crystal, space group, case, theory, remark, result, observed
cubic NaTlRuF6, "F-43m, #216", -, SevenNet-l3i5 (machine-learned potential), -, lowest Γ-point phonon frequency excluding acoustic modes (imaginary reported as negative) -107.3 cm⁻¹, -
C7H16F3NO3S, P-1, -, r2SCAN+rVV10, doubtful: the cell isn't fully relaxed, electron effective mass m* 1.10 m0, -
orthorhombic Ti2Co3NiSi4, "C222, #21", -, DFT (PBEsol), -, lowest Γ-point phonon frequency excluding acoustic modes (imaginary reported as negative) 105.6 cm⁻¹, -
triclinic C12H24N2S2, "P-1, #2", -, r2SCAN+D3(BJ), -, V/N 8.8 Å3/atom, -
tetragonal Ni4Cu3Zn, "I4/mmm, #139", -, MACE-MPA-0 (machine-learned potential), -, lowest Γ-point phonon frequency excluding acoustic modes (imaginary reported as negative) 87.25 cm⁻¹, -
monoclinic Mo5Cu, "C2/m, #12", -, SOGGA11, -, DOS near E_F (about ±0.2 eV) 0.769 states/eV per atom, -
cubic NbRhCo4, "F-43m, #216", moments at tetrahedral angles, AM05, -, magnetic moment per atom 0.00 μB per atom, -
monoclinic Sc4ZrS, "C2/c, #15", -, DFT (PBEsol), -, V/N 22.0 Å3/atom, -
rhombohedral Pb7SSe4Te2, "R-3m, #166", -, PET-OMat-S (machine-learned potential), -, V/N 31.1 Å3/atom, -
rhombohedral Ag3Mn3VS8, "R-3m, #166", -0.75% (0001) biaxial strain, HISS, -, calculated band gap 0.00 eV, -
BiSbS3, C2/m, -, MACE-MPA-0 (machine-learned potential), doubtful: it includes the strain energy of another functional's geometry, formation enthalpy -0.25 eV per atom, -
hexagonal Bi2Si3O9, "P6_3/m, #176", -, AM05, -, "calculated direct gap E_g,dir 3.550 eV", -
In2AlGaSe4, P1, -, DFT (PBEsol), -, unit-cell parameter a 6.178 Å; lattice parameter b 6.265 Å; lattice constant c 6.819 Å; volumetric mass density 5.200 g/cm3; mean nearest-neighbor separation 2.570 Å, -
rhombohedral Pb2Ge3Se5, "R-3m, #166", -, DFT (r2SCAN), -, volumetric mass density 6.825 g/cm3; mean nearest-neighbor separation 2.884 Å; unit-cell parameter a 4.118 Å; lattice constant c 51.05 Å; ⟨d⟩ from the Pb site to its 6 NNs 3.054 Å, -
orthorhombic Ag2InSbSe4, "Ama2, #40", -, B1WC, -, calculated band gap 1.75 eV, -
cubic MnAl, "Pm-3m, #221", +0.8% (001) biaxial strain, hybrid DFT (HSE06), -, DOS near E_F (about ±0.2 eV) 0.314 states/eV per atom; spin polarisation of the electronic states near the Fermi level -55.33 %; largest local magnetic moment (spin contribution) 3.908 Bohr magnetons, "unstrained MnAl (τ, P4/mmm): ordered moment = 1.94 μB (for Mn)"